DFT results

Calculations on substitutional Be on the Si site in 4H-silicon carbide (at the h site of Si, total magnetic moment 1 μ_B for q = -1 and 0 μ_B for q = -2) with DD-r2SCAN (remark: the carrier changes its orbital on the way; from an extrapolated curve; such barriers missed their lab check, and real ones can be far lower) yield a classical thermal barrier for hole capture from the 1D configuration-coordinate model, starting charge state -2 of 0.37 eV.
Calculations on a vacancy of O next to a vacancy of O in β-Ga2O3 (C2/m) (on the O site with 3 Ga neighbours at a mean 1.91 Å and the O site with 3 Ga neighbours at a mean 1.87 Å, net spin 0 μB at charge +2 and 1 μB at charge +1) with DD-r2SCAN (remark: one charge is never the lowest (negative U); the host also self-traps holes; such barriers missed their lab check, and real ones can be far lower) yield a classical thermal barrier for hole capture from the 1D configuration-coordinate model, starting charge state +1 of 2.12 eV.
Calculations on a vacancy of Ga next to a vacancy of O in InGaZnO4 (P2/m) (with its cations ordered, on the O site with 2 Ga + 2 Zn neighbours at a mean 2.03 Å, net spin 1 μB at charge +2 and 2 μB at charge +1, in a metastable form at charge +1) with r2SCAN meta-GGA (remark: one charge is never the lowest (negative U); a lower electronic state was found; one charge would lose its carrier to a band; such barriers missed their lab check, and real ones can be far lower) yield a classical thermal barrier for hole capture from the 1D configuration-coordinate model, starting charge state +1 of 0.13 eV.
With DD-r2SCAN, we obtain for substitutional Os on the Ga site in gallium(III) nitride (GaN) (spin magnetic moments of 2 and 1 μB in charge states +3 and +2, respectively) (remark: such barriers missed their lab check, and real ones can be far lower) a classical thermal barrier for hole capture from the 1D configuration-coordinate model, starting charge state +2 of 0.00 eV and a Marcus hole-capture barrier, q = +2 of 0.00 eV.
With HISS, we obtain for substitutional P on the O site in bixbyite indium(III) oxide (spin magnetic moments of 1 and 0 μB in charge states +4 and +3, respectively) (remark: it has rearranged away from the named sites; one charge is never the lowest (negative U); one vibration describes it poorly; the host also self-traps holes; such barriers missed their lab check, and real ones can be far lower) a classical thermal barrier for hole capture from the 1D configuration-coordinate model, starting charge state +3 of 0.21 eV and a Marcus hole-capture barrier, q = +3 of 0.14 eV.
With HISS, we obtain for substitutional Pd on the Si site in β-silicon nitride (spin magnetic moments of 3 and 2 μB in charge states -1 and -2, respectively) (remark: the spin is unsure; from an extrapolated curve; such barriers missed their lab check, and real ones can be far lower) a classical thermal barrier for hole capture from the 1D configuration-coordinate model, starting charge state -2 of 1.95 eV.
With r2SCAN meta-GGA, we obtain for interstitial Ta in silicon (Si) (spin magnetic moments of 2 and 1 μB in charge states +1 and 0, respectively) (remark: the spin is unsure; from an extrapolated curve; such barriers missed their lab check, and real ones can be far lower) a classical e⁻ capture barrier (CCD curve crossing, q_initial = +1) of 0.53 eV and a classical thermal barrier for hole capture from the 1D configuration-coordinate model, starting charge state 0 of 0.33 eV.
With r2SCAN meta-GGA, we obtain for substitutional Pt on the Hf site in ordered Hf0.5Zr0.5O2 (Pc) (spin magnetic moments of 1 and 0 μB in charge states -5 and -6, respectively) (remark: it has rearranged away from the named sites; one charge is never the lowest (negative U); an unsure charge correction; the host also self-traps holes; from an extrapolated curve; such barriers missed their lab check, and real ones can be far lower) a classical thermal barrier for hole capture from the 1D configuration-coordinate model, starting charge state -6 of 2.37 eV.